According to r²SCAN, the (110) surface of ordered InP0.5Sb0.5 in I-42d, tetragonal (film 4.4 angstroms in thickness) has an EA of 3.55 eV.

According to r²SCAN, Sc3Pd2 in P4/mbm, tetragonal has a formation energy from the elements of -0.73 eV/atom.

At the M05 level, Cu2ZnHg3B2Se8 in C2 shows a calculated E_gap of 2.06 eV.

At the MACE-MPA-0 (machine-learned potential) level, Mg3IrGa3Ge2 in P-62m shows a bulk modulus K of 69 GPa.

At the rVV10 level, a sheet of Ca2PbI6 in P-31m (3 layers) shows a calculated minimum direct band gap of 3.179 eV.

At the r²SCAN+D3(BJ)-ATM+SOC level, the (110) surface of ordered Ta0.8Nb0.2Mo in P4/mmm, tetragonal (film 6.8 angstroms in thickness) (remark: doubtful: it includes the strain energy of another functional's geometry) shows a surface energy σ of 3.23 J/m².

According to r²SCAN+rVV10, the neutral v_C defect (site 3 of 5) in MgC5P2H16O9Cl2 in P-1, triclinic (periodic cell with 70 atoms) has a calculated largest gap near E_F of 5.098 eV and a calculated occupied-unoccupied gap of 5.098 eV.

At the B3PW91 level, the Rh_Si defect in Si2CN4 in Aea2, orthorhombic (12.5% Rh doping) shows a calculated occupied-unoccupied gap of 1.685 eV, a net spin magnetisation per cell of 1 μB and a largest local spin magnetic moment μ_spin of 0.445 μB.

According to vdW-DF2, the Ag_Zn defect in AuCu2Zn in Pmm2, orthorhombic (1 in every 8 substituted) has a density of electronic states g(E) within roughly 0.4 eV on either side of the Fermi level of 0.282 states/eV per atom.

At the r²SCAN+D3(BJ) level, the Ta_Hf defect (site 1 of 3) in ordered Hf0.6Ti0.4Se1.8Te0.2 in P3m1, trigonal (1 in every 9 substituted) shows a lattice constant a of 3.675 Å, a lattice constant c of 31.02 Å, an average distance from the impurity site to the 6 nearest atoms of 2.609 Å and a relative variation of the volume per atom of -1.191 %.

At the PET-MAD-S 1.6 (machine-learned potential) level, the Ta_Ti defect (site 1 of 2) in Ti3Rh in Cmcm, orthorhombic (1 in every 24 substituted) shows a substitution energy E_sub of 0.25 eV.

At the HSE06 level, the Zn_Al defect (site 3 of 4) in Ru5Rh2Al7 in P2/m, monoclinic (1 in every 14 substituted) shows a substitution energy E_sub of 2.12 eV.

According to HSE06, CaAg3Ga3 in P2_1/m, monoclinic has a density of electronic states g(E) within roughly 0.4 eV on either side of the Fermi level of 0.314 states/eV per atom.

According to MACE-MPA-0 (machine-learned potential), Ba4Mg3 in I4/mmm, tetragonal has an atomic volume of 44.1 Å^3/atom.

According to HSE06, the (110) surface of Ta5W4Ru in P4/mmm, tetragonal (film 6.8 angstroms in thickness) (remark: doubtful: it includes the strain energy of another functional's geometry) has a surface energy σ of 3.33 J/m².

At the HSE06 level, the (10-11) surface of Mo2Al in P-3m1, trigonal (film 4.4 angstroms in thickness) shows a calculated E_gap of 0.00 eV.

According to PBEsol, a slab model of the (001) surface of ZrGa2Al3 (~12 Å thick, indexed on the ordered crystal's axes, outermost Al replaced by Ge) has a WF of 4.19 eV.

At the HSE06 level, the As_Se defect in ordered Mg0.25Hg0.75Se0.5Te0.5 in Cmm2, orthorhombic (1 in every 8 substituted) (remark: doubtful: it includes the strain energy of another functional's geometry) shows a substitution energy E_sub of 1.85 eV.

According to revTPSS, HfTiNbMn3 in I4/mmm, tetragonal (remark: doubtful: it includes the strain energy of another functional's geometry) has a ΔE_mix vs. P4/mmm Ti2NbMn3 and P4/mmm Hf2NbMn3 of 23.78 meV per atom.

At the SCAN+rVV10 level, Sc6Se2S3 in C2/m, monoclinic shows a density of electronic states g(E) within roughly 0.4 eV on either side of the Fermi level of 0.514 states/eV per atom.

According to PBEsol, the Be_In defect (11-fold site) in Pt2In3 in P-3m1, trigonal (1 in every 18 substituted) (remark: doubtful) has a substitution energy E_sub of 0.78 eV.

According to HSE06, Zn4Sn2SiGeN8 in Pm has a strong-absorption onset (α = 10 μm⁻¹) of 3.823 eV, a R at 589 nm of 17.03 %, a n(589 nm) of 2.405, an imaginary refractive index (589 nm) of 0.001, a n(193 nm) of 2.855 and an imaginary refractive index (193 nm) of 0.808.

According to rMS-RPBEl, the (11-20) surface of RuPt in P-6m2 (4.1 Å film) has a density of electronic states g(E) within roughly 0.2 eV on either side of the Fermi level of 1.740 states/eV per atom.

According to HSE06, the (11-20) surface of PdAuSnBi in P3m1, trigonal (film 4.3 angstroms in thickness) has a density of electronic states g(E) within roughly 0.2 eV on either side of the Fermi level of 0.419 states/eV per atom.